DFT results

La₂Rh₄NiPdB₂ (I4/mmm), under uniaxial strain of +3% in the [001] direction, other dimensions fixed by HSE06 → density of states within about 0.2 eV of the Fermi level 0.138 states/eV per atom, energy relative to the unstrained cell 10.78 meV/atom, uniaxial stress, positive in tension 7.367 GPa
IrAl₅ (Pmmm) by LDA → density of states within about 0.2 eV of the Fermi level 0.370 states/eV per atom
TiSnTaS6 (P3m1) by r2SCAN+rVV10 → density of states within about 0.2 eV of the Fermi level 0.300 states/eV per atom
LaYCu2Ge2 (P-3m1) by r²SCAN → density of states within about 0.2 eV of the Fermi level 0.266 states/eV per atom, Drude plasma energy (mean over directions) 2.333 eV, Drude plasma energy (in the basal plane) 2.640 eV, Drude plasma energy (along c) 1.544 eV, resistivity times mean free path, ρλ (mean over directions) 40.87 10⁻¹⁶ Ω m², resistivity times mean free path, ρλ (in the basal plane) 34.23 10⁻¹⁶ Ω m²
Ta₂CuRuNi₂Ga₂ (C222) by LDA → density of states within about 0.2 eV of the Fermi level 0.516 states/eV per atom
SrPt₂Hg₃ (P6/mmm), +2.25% [0001]/[11-20] shear strain by GGA-PBEsol → density of states within about 0.2 eV of the Fermi level 0.408 states/eV per atom, energy relative to the unstrained cell 1.313 meV/atom, shear stress 0.841 GPa
Co₂Al₃ (P-3m1) by GGA-PBEsol → density of states within about 0.2 eV of the Fermi level 0.784 states/eV per atom, shear modulus (Hill average) 84.94 GPa, Young's modulus (Hill average) 214.3 GPa, elastic constant C11 259.9 GPa, elastic constant C12 106.5 GPa, elastic constant C13 76.42 GPa
Zr2Al (I4/mmm) by revTPSS → density of states within about 0.2 eV of the Fermi level 0.829 states/eV per atom, mean Fermi velocity 3.734 10⁵ m/s
VPd₂Cu (P4/mmm) by HSE06 → density of states within about 0.2 eV of the Fermi level 0.672 states/eV per atom, mean Fermi velocity 4.307 10⁵ m/s, shear modulus (Hill average) 68.27 GPa, Young's modulus (Hill average) 181.5 GPa, elastic constant C11 296.3 GPa, elastic constant C12 108.8 GPa
Ta4WRu (P4/mmm) by optB88-vdW → density of states within about 0.2 eV of the Fermi level 0.502 states/eV per atom
Si₅C₃ (R3m), under uniaxial strain of +2% in the [0001] direction, other dimensions fixed by r²SCAN → density of states within about 0.2 eV of the Fermi level 0.161 states/eV per atom, energy relative to the unstrained cell 6.886 meV/atom, uniaxial stress, positive in tension 8.666 GPa
Ta2WB6 (R-3m) by rSCAN → density of states within about 0.2 eV of the Fermi level 0.361 states/eV per atom
HfTiAl₆ (P4/mmm) by SCAN → density of states within about 0.2 eV of the Fermi level 0.521 states/eV per atom
Cd₂PtAg (P4/mmm), in the unit cell of Mg₂PtAg by HSE06 → density of states within about 0.2 eV of the Fermi level 0.316 states/eV per atom
Hg₂PtCu₃ (P-3m1) by HSEsol+SOC → density of states within about 0.2 eV of the Fermi level 0.249 states/eV per atom
Ge₂Se (Cmcm), pressurized to 2 GPa by LDA → density of states within about 0.2 eV of the Fermi level 0.068 states/eV per atom
Sc2S (P4/nmm), +1.5% biaxial strain in the (100) plane, other dimensions held by r2SCAN-L → density of states within about 0.2 eV of the Fermi level 0.795 states/eV per atom, energy relative to the unstrained cell 4.104 meV/atom, mean in-plane stress, positive in tension 2.403 GPa
ZrMoSe₃Te (P3m1), +4.5% [1-100]/[0001] shear strain by HSE06 → density of states within about 0.2 eV of the Fermi level 0.233 states/eV per atom
ScCo₃C (Pm-3m) by GGA-PBEsol → density of states within about 0.2 eV of the Fermi level 0.446 states/eV per atom, shear modulus (Hill average) 108.8 GPa, Young's modulus (Hill average) 282.7 GPa, elastic constant C11 433.7 GPa, elastic constant C12 136.0 GPa, elastic constant C44 87.97 GPa
dizirconium carbide (Zr₂C) (P-3m1), in the unit cell of Nb₂C by revTPSS → density of states within about 0.2 eV of the Fermi level 0.700 states/eV per atom, mean Fermi velocity 3.299 10⁵ m/s
W₂Ag₂CuAl₃ (P4mm) by r²SCAN → density of states within about 0.2 eV of the Fermi level 0.492 states/eV per atom
Ga₃P₂Bi (P3m1), in the unit cell of Ga₃P₂Sb by GGA-PBEsol → density of states within about 0.2 eV of the Fermi level 0.172 states/eV per atom
ZrTiZn (I4mm) by r²SCAN → density of states within about 0.2 eV of the Fermi level 0.946 states/eV per atom, mean Fermi velocity 2.921 10⁵ m/s, Drude plasma energy (mean over directions) 3.786 eV, Drude plasma energy (in the basal plane) 4.060 eV, Drude plasma energy (along c) 3.167 eV, resistivity times mean free path, ρλ (mean over directions) 11.91 10⁻¹⁶ Ω m²
Mn₂FeB₂ (Cmmm) by r2SCAN+rVV10 → density of states within about 0.2 eV of the Fermi level 0.396 states/eV per atom, spin polarisation near the Fermi level 1.93 %, largest spin moment on one atom 2.608 μB
Ba₂PdAuP₂ (P-6m2), pressurized to 4 GPa by rev-vdW-DF2 (remark: doubtful: the average over energy may be far from the value at the Fermi level itself, and can even change the other way) → density of states within about 0.2 eV of the Fermi level 0.221 states/eV per atom
Zr3Mo (P4/nmm) by HSE06 (remark: doubtful) → density of states within about 0.2 eV of the Fermi level 1.146 states/eV per atom
TiNb₂Pt (P4₂/mmc) by GGA-PBEsol → density of states within about 0.2 eV of the Fermi level 0.736 states/eV per atom, shear modulus (Hill average) 98.08 GPa, Young's modulus (Hill average) 254.5 GPa, elastic constant C11 400.1 GPa, elastic constant C12 124.2 GPa, elastic constant C13 112.0 GPa
Sn₂Pb₃Si₃ (Cmm2) by r2SCAN+rVV10 → density of states within about 0.2 eV of the Fermi level 0.124 states/eV per atom
NiAl₂ (P-62m) by GGA-PBEsol → density of states within about 0.2 eV of the Fermi level 0.372 states/eV per atom
TiRh (P2/m) by optB88-vdW → density of states within about 0.2 eV of the Fermi level 0.989 states/eV per atom
ZrNi₅ (Cmmm) by OFR2 → density of states within about 0.2 eV of the Fermi level 1.019 states/eV per atom
ReSn₂S₂Se₄ (P3m1) by r2SCAN+rVV10 → density of states within about 0.2 eV of the Fermi level 0.294 states/eV per atom, shear modulus (Hill average) 19.36 GPa, Young's modulus (Hill average) 48.05 GPa, elastic constant C11 98.94 GPa, elastic constant C12 22.31 GPa, elastic constant C13 12.01 GPa